According to r2SCAN, tetragonal Ca₃In₂O₆ (No. 139) has a volume of 14.6 Å^3/atom.
At the rev-vdW-DF2 level, trigonal Zr₃PtS₆Se₂ (No. 156) shows a volume of 22.6 Å^3/atom.
At the DD-r²SCANH+SOC level, monoclinic Cs₂KHS₂O₈ (No. 12) (cell parameters taken from Cs₂KHSe₂O₈) shows a calculated Eg^dir of 9.716 eV.
According to HISS, Pt4GeTe5 (R-3m) (+2.4% biaxial strain in the (11-20) plane) has an electronic density of states near the Fermi level (within about 0.2 eV) of 0.387 states/eV per atom.
According to vdW-DF, In4Ga2Se5S (P3m1) (at 8 GPa) has a calculated band-gap energy of 0.87 eV.
According to SCAN+rVV10, rhombohedral Ba₂BiCl (No. 166) has a me* of 0.39 m_0.
At the PET-OMAD-S (machine-learned potential) level, tetragonal LaPd₂Al₂ (No. 129) ((001) plane strained biaxially by +1%) shows a lowest optical-branch frequency at the BZ center (negative for an imaginary mode) of 53.40 cm⁻¹.
According to PBEsol, triclinic CuAgZnBr₄ (No. 1) (P1-ordered, unlike-pair fraction 67%) has a calculated band-gap energy of 1.06 eV.
According to SevenNet-l3i5 (machine-learned potential), tetragonal NbRu₅CuAl₅ (No. 119) has a C44 of 63.66 GPa, a ν_VRH of 0.353, a polycrystalline P-wave velocity of 5.909 km s⁻¹, a speed of sound (shear waves, polycrystal) of 2.819 km s⁻¹ and a Debye temperature from elastic constants of 390.7 K.
At the HSE06+D3(BJ) level, rhombohedral Li₂TeBr₆ (No. 148) shows a ΔHf of -1.18 eV atom⁻¹.
According to HSE12+SOC, BiSe2 (P-1) (at 2 GPa) has a calculated Eg^dir of 0.406 eV and a hole effective mass (harmonic mean over directions) of 0.172 m_0.
According to r2SCAN, rhombohedral BaCu₄Sb₂ (No. 166) has a crystal density of 7.319 g/cc, a mean nearest-neighbour distance of 2.731 Å, a lattice constant a of 4.377 Å, a c-axis length of 26.05 Å and a Cu-site bond distance averaged over the first neighbor shell of 2.697 Å.